Computed values

Calculations on Hf₀.₅Zr₀.₅O₂:Al,W (12.5 and 6.25 cat%, respectively) in the monoclinic P21/c phase (cell and ions relaxed to zero stress, single Hf₁₃Zr₁₃Al₄W₂O₆₄ SQS cell) with r²SCAN+rVV10 yield a CN_eff(Al) of 5.0, a mean bond length at Al sites of 1.907 Å, a CN_eff(Hf) of 6.5, a mean bond length at Hf sites of 2.116 Å, a CN_eff(Zr) of 6.4 and a mean bond length at Zr sites of 2.120 Å.
Calculations on the reaction SnCl4 → SnCl3* + Cl* (opening one of the surface's Si-O bonds) on dehydrated surface of amorphous SiO₂ bearing strained, exposed Si centers and 1.4 free OH groups per square nanometer (1.45 nm² supercell) with r²SCAN+rVV10 (remark: one patch of a glass that a learned potential made; the slab has a lower form) yield a length of the Sn-O bond created by the reaction, measured in the product of 1.93 Å and a length of the Cl-Si bond created by the reaction, measured in the product of 2.04 Å.
Calculations on MoO2Cl adsorbed on Mo/N-terminated β-Mo2N(001) with r²SCAN+rVV10//rev-vdW-DF2 (remark: the same calculation in rev-vdW-DF2 missed its lab check) yield an energy of adsorption (negative = exothermic) of -5.79 eV and a formation energy referenced to solid Mo and gas-phase HCl, H₂O and H₂ of -3.84 eV.
With DFT (r2SCAN), we obtain for a B interstitial in rhombohedral LAO (space group R3̄c) (lowest-energy state along the hop path) (remark: rough, as the host's stress is far from linear; a rival form or path lies close; depends on the cell's size; not checked against measurements) a relaxation volume in charge state +3 with the Fermi level at the valence band maximum of 16.0 Å3 and a relaxation volume for q = +3, E_F at the CBM of 13.2 Å3.
With HISS, we obtain for an O monovacancy paired with a Ga antisite on the Zn site in InGaZnO₄ (IGZO) (space group P2/m) (ordered-cation model, O site with local environment In×3, Zn×1, mean 2.12 Å, N↑ − N↓ equivalent to 0 μB at q = +3 and 1 μB at q = +2) (remark: one charge is never the lowest (negative U); the pair isn't bound at some charges; from an extrapolated curve; such barriers missed their lab check, and real ones can be far lower) an electron capture barrier E_b (classical, CCD, initial charge state q = +3) of 0.00 eV, a Marcus electron-capture barrier, q = +3 of 0.00 eV and a Marcus hole-capture barrier, q = +2 of 1.15 eV.
Calculations on the reaction SiH(CH3)2* → SiHCH3* + CH3* on W(110) with harmonic transition-state theory on rev-vdW-DF2 (remark: this method missed its lab check on barriers) yield a log10 k_fwd (s⁻¹) at 200 °C of 9.9, a log10 k_fwd (s⁻¹) at 300 °C of 10.4, a log10 k_fwd (s⁻¹) at 400 °C of 10.8 and a common logarithm of the rate constant of the back reaction in s⁻¹ per site, at 300 °C and unit coverages of 2.9.
With r²SCAN + T-matrix and Boltzmann transport, we obtain for K substituting for C in zinc-blende silicon carbide (q = +3, n_def = 1 × 10²⁰ cm⁻³, no scattering by free carriers) (remark: this method missed its lab check on dopants that give free carriers; the defect's scattering is probably a little low; may not be converged in the phonon mesh) a relative decrease in lattice thermal conductivity κ_L at 300 K of 59 % and an excess thermal resistivity at 300 K of 2.9 m K/kW.
With r²SCAN-D4//PBE0-D3(BJ), we obtain for the gas-phase reaction Ti(C5Me5)(OMe)3 + NH3 → Ti(NH2)(OMe)3 + C5Me5H (remark: not checked against measurements) a heat of reaction at 298 K (ΔH, negative if exothermic) of 72.7 kJ/mol.
With HSE06 on r²SCAN+rVV10 geometries, we obtain for the SnS-type SnSe monolayer (biaxial strain ε = +2%, relaxation started from a polar configuration) (remark: not checked against measurements) an in-plane dipole moment per unit area (2D polarization) of 321 pC/m and an effective charge per metal atom averaged over the polar displacement of 4.5 e.
With RPBE on r²SCAN geometries, we obtain for the recoil ejection of O from the surface of fluorinated monoclinic ZrO2(001), with 7.5 bridging F per nm² (primary knock-on atom O, 0.22 Å deeper than the outermost atom, 2 O–Zr bonds to the slab, directed along the normal toward vacuum, 1.07 nm² cell, 0 K) (remark: not checked against measurements) an unrelaxed removal energy of neutral O (all atoms fixed) of 8.84 eV.
With ωB97M-V/C-PCM//B3LYP-D4, we obtain for Si nitride Si-N bond cleavage by F⁻ (Si(NH₂)₂F-NHSiH₃ cluster, water as solvent) (1 further explicit water, etchant at 1 mol/L, associative path) (remark: this method missed its lab check; the change with temperature is unreliable; with so few waters the separated reactants lie too high, so the etchant seems too reactive; ωB97M-V's Si-N barriers are far below those from measured etch rates) a log10 k (Eyring, per bond, k in s⁻¹, 80 °C, 1 M etchant) of -1.6.
With ωB97X-D3(BJ), we obtain for the gas-phase reaction Al(CH3CH(CH3)O)(CH3)2 + Si(CH3)(OSiH3)3 → Al(CH3)3 + Si(OSiH3)3(OCH(CH3)2) (second reactant: a molecular model of a methyl; surface modeled: a low-k organosilicate) a reaction entropy change ΔS at 298 K and a pressure of 1 bar of -7.3 J/(mol K) and a zero-point vibrational energy contribution to the heat of reaction of -3.9 kJ/mol.
With ωB97M-V//ωB97X-D3(BJ), we obtain for gaseous WOCl3 a ground-state spin multiplicity (2S+1) of 2.
With DFT (r2SCAN), we obtain for an O atom (neighbours Zn at 2.01 Å (which has 4 O), Zn at 2.02 Å (4 O), Zn at 2.05 Å (4 O), Zn at 2.07 Å (4 O); 1.93 Å from the defect) at an O vacancy (charge +2; the missing O was bonded to 4 Zn; nearest metals Zn at 2.0 Å, Zn at 2.1 Å, Zn at 2.2 Å, Zn at 2.8 Å and Zn at 3.3 Å) in amorphous phase of In-Ga-Zn-O with 1:1:4 cation stoichiometry (remark: not checked against measurements; a learned potential made the glass; without the cell's charged background, about 0.2 eV higher per unit of positive charge; with the core hole its sign may differ) an initial-state oxygen 1s core-electron binding energy minus its mean value in the film without defects of 0.16 eV and an initial-state ΔBE(O 1s) vs. the same atom without the defect of 0.56 eV.
Calculations on an adatom of Se on free-standing monolayer 2H-MoSe2 with dielectric-dependent range-separated hybrid r²SCAN (remark: the defect holds the carrier little better than the perfect sheet does; a charge is only barely stable; such values missed their lab check) yield a (0/-) charge transition level above the VBM of 2.39 eV, a (0/-) charge transition level below the CBM of 0.04 eV and a Fermi-level position of the 0/-1 charge-state transition, with the vacuum level as zero of -3.59 eV.
With r²SCAN on HSE06 geometries, we obtain for Au substituting for Zn in ZnO (zinc(II) oxide) (charge +2, spin 1/2, about Cs symmetry, nucleus: Zn with 4 O at 1.93 to 2.05 Å, 2.03 Å from the atom with the most spin) a ⁶⁷Zn quadrupolar coupling constant C_Q of 25.2 MHz and a site spin magnetisation (Voronoi-cell integration) of 0.000 electrons.
With transition-state theory on rev-vdW-DF2//r²SCAN+rVV10, we obtain for the reaction GeH4(g) → GeH3* + H* (dissociative adsorption) at the two atoms of one dimer (bare Si and bare Si) on clean Si(001)-(2×1) with a subsurface P atom under the reaction site (2.36 nm² surface cell) (remark: r2SCAN+rVV10 missed its lab check on barriers) a log10 of the rate coefficient in s⁻¹ for crossing the barrier out of the adsorbed state at 800 °C of 10.6.
Calculations on antipolar orthorhombic (Pbca) ZrO2 with Mo on 6.25% of the cation sites and compensating vacancies on 3.12% of the cation sites (stress-free, one quasi-random Zr29Mo2O64 cell) with DFT (LDA) (remark: not checked against measurements) yield an energy difference from the polar Pca2_1 phase, E − E(Pca2_1) of -7.6 meV per formula unit.
Calculations on the reaction NH2* + AcOH → OAc* + NH3 (AcOH = acetic acid) on amorphous Si₃N₄ surface with 4.3 NH₂ nm⁻² and 4.3 NH nm⁻² (1.16 nm² supercell) with optB88-vdW//r²SCAN+rVV10 (remark: not checked against measurements; its edge-sharing tetrahedra may be unusually reactive; one patch of a glass that a learned potential made; the slab has a lower form) yield an energy of the adsorbed products relative to the separated reactants of -1.02 eV, an overall reaction energy, separated reactants to separated products of -0.68 eV and a by-product desorption energy of 0.34 eV.
Calculations on the gas-phase dissociation BCl2(acac)⁺ → BCl2 + acac⁺ (rearranged) (acac: acetylacetonato) with ωB97M-V//ωB97X-D3(BJ) (remark: not checked against measurements) yield a ΔE_diss(0 K) of 4.85 eV.
With harmonic transition-state theory on optB88-vdW//rev-vdW-DF2, we obtain for AlHF(ads) → AlH(ads) + F(ads) on IrAl(110) with mixed Al/Ir termination (remark: the same calculation in rev-vdW-DF2 missed its lab check on barriers; a bond is so stretched that an adsorbate may be little more than its pieces) a log10 k_fwd (s⁻¹) at 200 °C of -3.4, a log10 k_fwd (s⁻¹) at 300 °C of -0.6 and a log10 k_fwd (s⁻¹) at 400 °C of 1.3.
With r²SCAN+rVV10, we obtain for tetragonal (P42/nmc) ZrO2 with Y on 3.12% of the cation sites, Ga on 3.12% of the cation sites and compensating vacancies on 1.56% of the O sites (stress-free, one quasi-random Zr30YGaO63 cell) (remark: not checked against measurements) a ⟨ε_∞⟩ of 5.03.
Calculations on the Si-O bond-breaking step in wet etching of Ti silicate by aqueous H₃PO₄ (cluster model Si(OH)₃-OTi(OH)₃) (with 3 extra explicit water molecules and 1 M etchant, via an associative route) with ωB97M-V/SMD//B3LYP-D4 (remark: this method missed its lab check; a lower path may exist; the metal has fewer neighbors than in many solids, so may react far more easily than its film; the metal may hold too few waters; forms with a further bridge, which can be much lower, were left out) yield a gas-phase electronic contribution to the activation free energy at 25 °C of -28.4 kJ/mol, a continuum solvation contribution to the Gibbs energy of activation at 25 °C of 27.3 kJ/mol, a ZPE correction to the activation free energy at 25 °C of 9.8 kJ/mol, a thermal enthalpy contribution to ΔG‡ at 25 °C of -7.1 kJ/mol and a contribution of the entropy of activation to ΔG‡ at 25 °C (−TΔS‡) of 72.7 kJ/mol.
With ωB97M-V without VV10//ωB97X-D3(BJ), we obtain for gaseous Zr(NEt2)4 (name: tetrakis(diethylamido)zirconium) a net dipole moment of 0.61 D.
Calculations on the reaction SiHF2* → SiHF* + F* on Ir(111) with harmonic transition-state theory on optB88-vdW//rev-vdW-DF2 (remark: the same calculation in rev-vdW-DF2 missed its lab check on barriers) yield a log10 k_fwd (s⁻¹) at 200 °C of -1.9, a log10 k_fwd (s⁻¹) at 300 °C of 0.5, a log10 k_fwd (s⁻¹) at 400 °C of 2.3 and a common logarithm of the rate constant of the back reaction in s⁻¹ per site, at 300 °C and unit coverages of 10.1.
Calculations on the (201) twin boundary in MnP-type NiSi with RPBE (remark: not checked against measurements) yield a W_sep (work of separation) of 3.01 J/m².
With r²SCAN+rVV10, we obtain for one Pd atom on free-standing monolayer 1H-MoS2 with O in place of both S atoms of one column (at the transition state for passing through) an E_def(sheet) of 6.84 eV.
Calculations on a Si dangling bond (backed by three Si, a centre of the Pb family) near the interface of Si₄O₅N₂ on (001)-oriented Si (0.9 angstroms inside the silicon from interface 1) with TASK (remark: one site in one model; one charge is only metastable; the same calculation in HSE06 failed its lab check) yield an energy of the +1/0 charge transition level above the valence-band maximum of silicon of -0.35 eV.
With ωB97M-V//r²SCAN+rVV10, we obtain for the reaction SiHCl3(g) + H* → SiHCl2* + HCl(g) (exchange with a surface group; the two bonds swap partners) at a surface Ge atom on H-covered Ge(110) (1.36 nm² cell) (remark: not checked against measurements) an activation barrier from the adsorbed state of 2.55 eV, a ΔE‡ measured from the infinitely separated reactants of 2.23 eV, an E_b,rev referenced to the adsorbed products of 1.84 eV and an overall reaction barrier, maximum energy rise from any state to a subsequent state, including product desorption of 2.55 eV.
With B2GP-PLYP-D3(BJ)//ωB97X-D3(BJ), we obtain for cleavage of the HfI–O bond in gas-phase HfOI (remark: not checked against measurements; spin-contaminated) a ΔE_diss(0 K) of 7.83 eV.
Calculations on the dissociation of adsorbed CHC into adsorbed C2 and H on Pt(111) with rev-vdW-DF2 (remark: this method missed its lab check) yield a transition-state energy relative to the adsorbed reactant of 1.53 eV.
Calculations on pseudomorphic Ag on Pt(110) with RPBE (remark: the same calculation in r2SCAN+rVV10 missed its lab check on wetting) yield a ΔE per atom for adding monolayer 1 from unstrained bulk metal (< 0 for wetting) of -0.55 eV, an energy per atom to add ML 2, referenced to strain-free bulk metal of 0.01 eV, an energy per atom to add ML 3, referenced to strain-free bulk metal of -0.02 eV, a difference in surface energy between the 1 ML-covered and clean substrate, film atoms referenced to the bulk metal of -0.78 J/m², an energy released per atom on forming the first monolayer from free gas-phase atoms (positive if exothermic) of 2.56 eV and an energy per atom for the first ML to go subsurface, under the outermost substrate layer of 0.71 eV.